Ag2CdPbSSe3 (Amm2) was studied in MS0 (remark: doubtful: it includes the strain energy of another functional's geometry), where its ΔEf equals -0.2 eV atom⁻¹.

Pb3Se4 (C2/m) (on the lattice of Sn3Se4) was studied in TM, where its DOS within ~0.2 eV of EF equals 0.455 states/eV per atom.

Rb2KNbO4 (I-42m) was studied in DFT-HSE06, where its ΔEf equals -2.2 eV atom⁻¹.

Within DFT-r2SCAN, MgSc3O (Cmcm) is found to have a DOS within ~0.2 eV of EF of 0.681 states/eV per atom and a relative energy E_rel (reference: Pm-3m structure) of 57.59 meV atom⁻¹.